SrCaB4C4 in I422 was studied in PET-OMat-S (machine-learned potential), where its G_VRH equals 84.89 GPa, its isotropic Young's modulus in the Voigt–Reuss–Hill (VRH) scheme equals 207.5 GPa, its maximum zone-centre phonon frequency ω_max of the modelled cell equals 1260 cm^-1, its ΔH_mix relative to SrB2C2 (I4/mcm) and CaB2C2 (I4/mcm) equals 11.60 meV/atom, its VRH Poisson's ratio equals 0.222 and its vL (polycrystal) equals 8.636 km/s. Within r2SCAN+rVV10, CaCrNiAs2 in I-4m2 (remark: doubtful) is found to have an average DOS within approximately ±0.4 eV of the Fermi level of 0.373 states/eV per atom, a spin polarization near EF of 63.30 % and a largest local spin magnetic moment μ_spin of 2.744 μ_B. A (11-20) slab of LiAgC2 in P-6m2 (7.5 Å thick layer) was studied in HLE16, where its ionization potential (IP) equals 7.8 eV. Within r2SCAN, the neutral Y vacancy in YScCu in P31m (27-atom supercell, referenced to the pure elements) is found to have a formation energy E_f of 2.9 eV. FeCoNi3Pt3 in C2/m was studied in HSE06, where its net magnetization equals 1.2 μB per atom. Within HSE06, a (10-11) slab of Ba2SH2 in P-3m1 (10.2 Å thick layer) is found to have an ionization potential (IP) of 3.7 eV. Within sX-LDA, B2NP in P-4m2 is found to have a calculated widest band gap in the vicinity of the Fermi level of 1.647 eV and a calculated E_LUMO − E_HOMO of 1.647 eV. Ti4TaCo5 in P4/mmm was studied in BEEF-vdW, where its average DOS within approximately ±0.2 eV of the Fermi level equals 0.915 states/eV per atom, its spin polarization near EF equals 46.18 % and its largest local spin magnetic moment μ_spin equals 1.202 μ_B. Within PBEsol, a (11-20) slab of RuNi in P3m1 (5.2 Å thick layer) is found to have an average DOS within approximately ±0.2 eV of the Fermi level of 1.704 states/eV per atom, a spin polarization near EF of -11.56 % and a largest local spin magnetic moment μ_spin of 0.636 μ_B. Within r2SCAN, an Au dopant on a Pd site (11-fold site) in Pd2Ge in P31m (site fraction 1/18) is found to have a length of lattice vector a of 6.688 Å, a lattice parameter c of 3.516 Å, an average distance from the dopant site to its 11 nearest neighbors of 2.834 Å and a change in average atomic volume of 0.862 %. Within r2SCAN+SOC, the neutral S vacancy (next to 1 Ge and 2 Sb) in Ge2SbS3 in P-1 (36-atom supercell, referenced to the pure elements) (remark: doubtful: it includes the strain energy of another functional's geometry) is found to have a formation energy E_f of 1.3 eV. A Bi dopant on a Te site (next to 2 Ba and 2 La) in BaLa2Te4 in Cmcm (site fraction 1/16) was studied in MACE-MPA-0 (machine-learned potential), where its substitution energy E_sub equals 2.3 eV. A (110) slab of CaSiN2 in I-42d (5.5 Å thick layer) was studied in r2SCAN+D3(BJ)-ATM, where its surface energy per unit area equals 1.8 J m⁻². Mn substituting for Mg in MgCu2 in P63/mmc (1 in 12) was studied in r2SCAN+rVV10, where its average DOS within approximately ±0.4 eV of the Fermi level equals 0.371 states/eV per atom, its spin polarization near EF equals -4.17 %, its total spin moment per cell equals 4.501 μ_B and its largest local spin magnetic moment μ_spin equals 4.322 μ_B. Ta2Co3Si in P6_3/mmc was studied in HSE06, where its average DOS within approximately ±0.4 eV of the Fermi level equals 0.607 states/eV per atom. A (0001) slab of hexagonal LaBr3 (11.1 Å thick layer) was studied in HSE06, where its ionization potential (IP) equals 7.3 eV. An In dopant on a Pd site in MgSc4PdCu2 in R-3m (site fraction 1/4) was studied in HSE06 (remark: doubtful: it includes the strain energy of another functional's geometry), where its substitution energy E_sub equals 1.3 eV. The (001) surface of Fe3Pt2Pd in P2/m (6.5 Å film) was studied in PBEsol+DMFT, where its calculated E_gap equals 0.0 eV. A thin film exposing the (100) face of HfVGa (around 9 Å in thickness, indices relative to the ordered structure's axes) was studied in HSE06, where its average DOS within approximately ±0.2 eV of the Fermi level equals 0.671 states/eV per atom. An As dopant on a S site (site 2 of 3) in wurtzite-stannite Cu2CdGeS4 in Pmn2_1 (site fraction 1/16) was studied in PBEsol, where its substitution energy E_sub equals 1.5 eV. Within BEEF-vdW, the neutral Hf vacancy in BaHfAs2 in P6_3/mmc (periodic cell with 32 atoms) is found to have an average DOS within approximately ±0.4 eV of the Fermi level of 0.355 states/eV per atom. Within PET-OMat-S (machine-learned potential), a Hf dopant on a Co site in FeSi-type CoSi (site fraction 1/16) is found to have a substitution energy E_sub of 2.9 eV. Within HSE06, a (100) slab of CaMnF6 in C2/m (11.7 Å thick layer) is found to have a net magnetization of 0.4 μB per atom. BaHfV2O8 in P-3m1 was studied in PBEsol, where its E_f equals -2.9 eV/atom.